DFT results

## CrLiAsI [P3m1]
TPSS results
net spin moment: 0.75 μ_B/atom

## NiFe₂NO [I4mm], -2.4% biaxial strain in the (100) plane
DFT-PBE results
net spin moment: 1.35 μ_B/atom

## Ru₂SrBaO₆ [Fm3̄m], -1.5% biaxial strain in the (111) plane
DFT-PBEsol results
net spin moment: 0.29 μ_B/atom

## orthorhombic MnCoSi [Pnma], +3% shear strain between [010] and [100]
DFT-PBE results
net spin moment: 1.15 μ_B/atom

## Ni₂RbCs₂F₉ [P6₃/mmc]
DFT-r2SCAN results
net spin moment: 0.14 μ_B/atom

## Co₄ScSi [P6̄m2], +2.4% biaxial strain in the (0001) plane
DFT-PBEsol results
net spin moment: 0.67 μ_B/atom

## Mn₃VBa₆O₁₄ [Amm2]
PBE+U results
net spin moment: 0.42 μ_B/atom

## lanthanum ferrite [Pm3̄m]
PBE+U results
net spin moment: 1.00 μ_B/atom
measured: LaFeO3 (orthorhombic perovskite, Pnma): saturation moment per atom 0.0088 μB (single crystal, in a saturating field, weak ferromagnetic moment of canted antiferromagnet, bulk)

## pyrophanite (manganese titanate) [R3̄], -1% uniaxial strain along [0001]
SCAN results
net spin moment: 0.00 μ_B/atom

## OsV₂O₆ [P4₂/mnm]
DFT-r2SCAN results
net spin moment: 0.54 μ_B/atom

## Au₃Fe₃O₈ [R32], -3% biaxial strain in the (0001) plane
TPSS results
net spin moment: 0.55 μ_B/atom

## PdCo₅ [P3̄m1]
DFT-PBEsol results
net spin moment: 1.40 μ_B/atom

## rhombohedral chromium(III) selenide, +2.4% biaxial strain in the (0001) plane, other dimensions held
WC results
net spin moment: 1.20 μ_B/atom

## Li2FeTe2 [P-4m2], +0.5% biaxial strain in the (001) plane
DFT-r2SCAN results
remark: not the ground state
net spin moment: 0.80 μ_B/atom

## AlMnTi [Amm2]
DFT-PBE results
net spin moment: 0.10 μ_B/atom

## nickel
DFT-r2SCAN results
net spin moment: 0.74 μ_B/atom
measured: saturation moment per atom 0.6 μB (bulk value)

## Tl2OsBr6 [Fm-3m], on the lattice of K2OsBr6
HSEsol results
net spin moment: 0.22 μ_B/atom

## PdCuNa₄F₈ [P1̄], -0.8% biaxial strain in the (100) plane
DFT-r2SCAN results
net spin moment: 0.07 μ_B/atom

## LiSrMnF6 [Cc]
DFT-r2SCAN results
net spin moment: 0.45 μ_B/atom

## GdCuSn [P63mc], +1% uniaxial strain along [1-100]
DFT-PBEsol results
net spin moment: 2.37 μ_B/atom

## α-manganese telluride, +1.6% biaxial strain in the (0001) plane
DFT-HSE06 results
net spin moment: 0.00 μ_B/atom

## zinc-blende iron(II) oxide, on the lattice of ZnO
DFT-PBEsol results
net spin moment: 2.00 μ_B/atom

## Mn₄Cu₄PAs₃ [Amm2], +2% biaxial strain in the (001) plane
DFT-PBEsol results
remark: not the ground state
net spin moment: 1.01 μ_B/atom

## FeRuV₂ [P4/mmm], +0.8% biaxial strain in the (100) plane
DFT-PBEsol results
net spin moment: 0.31 μ_B/atom